Cr₂Ti₂HfN₅ (#160)
functional: OFR2
D(E) averaged from about 0.4 eV below to about 0.4 eV above EF: 0.311 states/eV per atom
degree of spin polarisation around EF: -5.95 %
maximum spin magnetic moment on a single atom: 2.527 Bohr magnetons

Ir₄MgSr₂Sb₃ (#21)
functional: DFT-HSE06
D(E) averaged from about 0.4 eV below to about 0.4 eV above EF: 0.395 states/eV per atom

Bi₂InCu₂Se₂O₄ (#139), germanium-on-indium substitution, on 1 of 4 sublattice sites
functional: HSEsol
D(E) averaged from about 0.4 eV below to about 0.4 eV above EF: 0.173 states/eV per atom

MgRh3In2 (P-3m1)
functional: r2SCAN+rVV10+SOC
D(E) averaged from about 0.4 eV below to about 0.4 eV above EF: 0.278 states/eV per atom

RuO2 (Pa-3), Nb substituting for Ru, 1 in 8
functional: DFT-PBEsol
D(E) averaged from about 0.4 eV below to about 0.4 eV above EF: 0.578 states/eV per atom

GaAg₁₄Ge (#38), neutral missing silver atom (site 7 of 7), 32 atoms per supercell
functional: DFT-HSE06
D(E) averaged from about 0.4 eV below to about 0.4 eV above EF: 0.259 states/eV per atom

Co₄Ir₅ (#139), neutral carbon in an interstitial position, 27 atoms per supercell
functional: DFT-PBEsol
remark: not the ground state
D(E) averaged from about 0.4 eV below to about 0.4 eV above EF: 1.325 states/eV per atom
degree of spin polarisation around EF: 3.44 %
net spin magnetization integrated over the cell: 11.77 Bohr magnetons
maximum spin magnetic moment on a single atom: 1.231 Bohr magnetons

cubic Laves phase Co₂Ti, hafnium-on-titanium substitution, on 1 of 8 sublattice sites
functional: optB88-vdW
D(E) averaged from about 0.4 eV below to about 0.4 eV above EF: 1.402 states/eV per atom

Ag₃ZrSc₄ (#123), gold-on-silver substitution (14-fold site), on 1 of 12 sublattice sites
functional: DFT-r2SCAN
D(E) averaged from about 0.4 eV below to about 0.4 eV above EF: 0.988 states/eV per atom

Ta₂Be₁₇ (#166), neutral boron in an interstitial position, 38 atoms per supercell
functional: HISS
D(E) averaged from about 0.4 eV below to about 0.4 eV above EF: 0.134 states/eV per atom

Ti2C (Fd-3m), Ba substituting for Ti, 12.5% Ba
functional: WC
D(E) averaged from about 0.4 eV below to about 0.4 eV above EF: 0.737 states/eV per atom

SnGaPt₄ (#123), neutral platinum-on-tin antisite defect, 24 atoms per supercell
functional: SCAN+rVV10
D(E) averaged from about 0.4 eV below to about 0.4 eV above EF: 0.482 states/eV per atom